Sc5Al3 (I4/mmm), (100) surface, 6.5 Å film
functional: r2SCAN+rVV10
vacuum work function: 3.45 eV